First-principles data

r²SCAN+D4 run on ordered BiOBr0.5I0.5, neutral vacancy on the bismuth sublattice (V_Bi) (site 1 of 2) in a sheet, 24-atom supercell (remark: doubtful) finished: work function = 7.57 eV
PBEsol run on CoFe, (110)-oriented film, about 8 Å thick, with platinum in place of the outermost iron finished: work function = 5.32 eV
vdW-DF2 run on monoclinic Cr3Pd7 in No. 12, (110)-oriented surface, 14.9 Å thick layer (remark: not the ground state) finished: work function = 5.08 eV
HSE06 run on MnGaSn, (001) film, about 12 Å thick, with Zn for the outermost Sn (remark: doubtful) finished: work function = 3.95 eV